Computed values

- β-Si3N4, oxygen–oxygen defect pair (O_i–O_i), charge -1, spin 1/2, about C1 symmetry, nucleus: N with 3 Si at 1.68 to 1.73 Å, 2.39 Å from the atom with the most spin: HSE integrated p spin density inside the atomic PAW sphere 0.046 electrons
- quartz (SiO2) (P3_221), vacant oxygen site (Va_O), charge -1, spin 1/2, about C1 symmetry, nucleus: O with 2 Si at 1.60 to 1.61 Å, 3.79 Å from the atom with the most spin: HSE (remark: a lower, rearranged state exists) integrated p spin density inside the atomic PAW sphere 0.003 electrons
- monoclinic HfO2 (P21/c), Al on Hf's site, charge 0, spin 1/2, about C1 symmetry, nucleus: O with 3 Hf at 2.04 to 2.17 Å, 2.74 Å from the atom with the most spin: HSE (remark: a lower, rearranged state exists) integrated p spin density inside the atomic PAW sphere 0.036 electrons
- θ-Al2O3 (C2/m), vacant oxygen site (Va_O), charge -1, spin 1/2, on the O site with 3 Al at a mean 1.79 Å, about Cs symmetry, nucleus: O with 3 Al at 1.75 to 1.90 Å, 1.9 Å from the atom with the most spin, mean of 2 alike: HSE integrated p spin density inside the atomic PAW sphere 0.015 electrons